LAK on r2SCAN geometries gives an O atom (neighbours Ga at 1.84 Å (which has 4 O), Zn at 1.99 Å (5 O), In at 2.11 Å (5 O); 2.63 Å from the defect) at interstitial H (charge 0; as H on metal; nearest metals Zn at 1.9 Å, Zn at 1.9 Å, In at 2.8 Å, In at 3.0 Å and Ga at 3.2 Å) in amorphous In-Ga-Zn oxide (In:Ga:Zn = 2:3:1) (remark: a learned potential made the glass; this form is never the stable one in HSE06) a N<sub>s</sub>↑ − N<sub>s</sub>↓ in the atom's PAW sphere of 0.002 electrons and a l = 1 projected spin population in the atom's PAW augmentation sphere of 0.064 electrons.

r2SCAN+rVV10 predicts that the reaction O-Hf(C5H5)(NMe2)2* + NH2 → O-Hf(C5H5)(NMe2)(NMeCH2)* + NH3 (hydrogen abstraction by a radical; following O-H* + HfCp(NMe2)3 → O-Hf(C5H5)(NMe2)2* + HNMe2; the grafted Hf is bonded to one O of the surface) on α-cristobalite SiO2(101) with 4.9 single silanols per nm² (1.63 nm² cell) has a Bader charge on the reacting C atom in the transition state of 0.29 e, a Bader charge on the reacting H atom in the transition state of 0.20 e and a Bader charge on the reacting N atom in the transition state of -0.86 e.

rev-vdW-DF2 gives the formation of SiCl<sub>2</sub>OC(CH<sub>3</sub>)(CHC(CH<sub>3</sub>)(O))* and Cl* from SiCl<sub>3</sub>OC(CH<sub>3</sub>)(CHC(CH<sub>3</sub>)(O))* on the PtSi(011) surface terminated by Si atoms (axes chosen so that b < a < c) a r(Si···Cl) of the scissile bond in the transition structure of 2.21 Å, an imaginary frequency of the transition state (magnitude, rigid slab) of 62 cm^-1, a net Bader charge of the adsorbate at the transition state of -1.62 e and a zero-point energy correction to the forward activation energy of -0.04 eV.

HISS predicts that H interstitial in amorphous In-Ga-O (In:Ga = 3:1) (Fermi energy at E<sub>C</sub>, chemical potential set by ½H<sub>2</sub>) (remark: a learned potential made the glass; the activation energy is too high, to judge by measurements) has a sample-to-sample standard deviation of the sum of the lowest formation energy and the long-range migration barrier, charge state +1 of 0.08 eV.

B2GP-PLYP-D3(BJ)//ωB97X-D3(BJ) predicts that the gas-phase dissociative ionization e⁻ + BHMe2 → BHMe + CH3⁺ + 2 e⁻ (remark: not checked against measurements) has a thermochemical reaction threshold ΔE(0 K) of 14.14 eV.

r2SCAN+rVV10 predicts that the reaction N-H* + Ru(EtCp)2 → N-Ru(EtCp)* + EtCpH (Ru(EtCp)2 = bis(ethylcyclopentadienyl)ruthenium) at a full inhibitor layer of butyltrihydroxysilane (bound by Si(nBu)(OH)3 + NH2* → SiC4H11O3* + NH3; 3.4 per nm²), less one molecule per cell, on amorphous Si<sub>3</sub>N<sub>4</sub> with 4.3 NH<sub>2</sub> and 4.3 NH per 100 Å² of surface (supercell area of 1.16 nm²) (remark: not checked against measurements; an unconfirmed saddle; its edge-sharing tetrahedra may be unusually reactive; one patch of a glass that a learned potential made; the reference layer relaxed to a lower form; the slab has a lower form) has a transition-state energy relative to the separated reactants of 2.35 eV, an activation barrier relative to the adsorbed state of 3.60 eV and a TS energy on the inhibited surface relative to that on the uninhibited surface, each at its best site of 0.73 eV.

PBE0-D3(BJ)//ωB97X-D3(BJ) predicts that gaseous CrO⁻ (sextet, anion of: chromium monoxide) (remark: a ground state's spin is unsure) has an electronic energy difference E(quartet) − E(sextet) of 0.22 eV.

HSE06 hybrid DFT predicts that a Si dangling bond (backed by three Si, a centre of the Pb family) near the interface of HfO<sub>2</sub>/SiO<sub>2</sub> stack on Si(110) (interface 1 (SiO<sub>2</sub> on the upper Si(110) face), 0.8 Å into the Si) (remark: one site in one model; this method failed its lab check) has a defect level for the vertical transition from charge 0 to -1, measured from the silicon valence band edge of 1.29 eV, a reorganisation energy released in charge state -1 after vertical charge transition from 0 of 0.39 eV, a defect level for the vertical transition from charge -1 to 0, measured from the silicon valence band edge of 0.44 eV, a reorganisation energy released in charge state 0 after vertical charge transition from -1 of 0.46 eV and a configuration coordinate displacement ΔQ for the 0/-1 transition of 3.2 amu^½ Å.